{"formula": "LiMoO₂", "sg": "C2/m, no. 12", "xc": "r²SCAN+U", "b-axis electron effective mass [m0]": 2.7, "me* at 4° from a [m0]": 4.2, "electron effective mass at 4° from the normal to the ab plane [m0]": 21}
{"formula": "CoGaWO₆", "sg": "P4₂nm, no. 102", "xc": "r²SCAN+U", "G-modulus [GPa]": 121, "Young's modulus [GPa]": 311, "Poisson ratio": 0.29, "density [g cm⁻³]": 7.56, "bulk modulus under hydrostatic loading [GPa]": 240, "universal anisotropic index": 1.4}